Calculated properties

PBE+D3 run on Ga₃PAs₂ in #156 finished: electron effective mass = 0.04 m_e
r2SCAN run on BaSrZrTiO₆ in #216, biaxially strained by +2% in the (001) plane, cell otherwise fixed finished: energy relative to the unstrained cell = 12.76 meV/atom, mean in-plane stress, positive in tension = 7.573 GPa
vdW-DF-C09 run on Rb2PbSnIBr5 in Pmmm (remark: doubtful: it includes the strain energy of another functional's geometry) finished: formation energy = -1.51 eV/atom
MACE-MPA-0 (machine-learned potential) run on Y2PdO4 in I4/mmm (remark: without LO-TO splitting) finished: highest zone-center phonon = 653 cm-1
PBE+D3(BJ) run on TiSnS₄ in #12 (remark: doubtful) finished: density of states within about 0.2 eV of the Fermi level = 0.169 states/eV per atom
PBE run on In2AlP3 in P3m1, +2% biaxial strain in the (11-20) plane, other dimensions held (remark: without LO-TO splitting) finished: highest zone-center phonon = 395 cm-1
MACE-MPA-0 (machine-learned potential) run on GaVO₄ in #65 (remark: without LO-TO splitting) finished: highest zone-center phonon = 736 cm-1
PBE run on FeGeSi3 in Pnma finished: formation energy = 0.14 eV/atom
optB88-vdW run on CdI2-type MgI₂, +0.8% biaxial strain parallel to (0001) finished: energy relative to the unstrained cell = 0.830 meV/atom, mean in-plane stress, positive in tension = 0.463 GPa
MACE-MPA-0 (machine-learned potential) run on V6PtPd in P4/mmm, +1% biaxial strain in the (001) plane finished: volume = 13.9 Å³/atom
PBE run on NaLaSn2O6 in I-42m finished: calculated smallest direct gap = 2.067 eV
r2SCAN run on Fe₆GaBi in #187, ↑↓↑↓ spin stacking of (0001) planes finished: magnetic moment = 0.03 μB/atom